[RPBE//rev-vdW-DF2] SiH2I2* → SiH2I* + I* on F-precovered, Si-terminated Mo3Si(110) (14.8 F/nm²), in-plane cell area 1.35 nm² (remark: the layer has a lower arrangement that the search missed; the surface itself rearranges; counts from the reactant's rearranged layer; the top may be too high, as its layer is in a higher form than the reactant's; may include a further rebuilding of the surface; only an estimate, as no saddle converged): energy of the transition state relative to the gas-phase reactant = 4.04 eV
[RPBE//r²SCAN+rVV10] hydroxylated monoclinic ZrO2(001) surface bearing 7.5 bridging OH/nm², after 1.9 OH/nm² were substituted by F, surface area of 1.07 nm² per cell: shift of the vacuum level from the unmodified surface (against the potential deep in the slab) = 0.29 eV